Calculations on orthorhombic ZnCu2SiSe4 (Pmn21) with hybrid DFT (HSE06) yield a volume of 21.5 Å³/atom.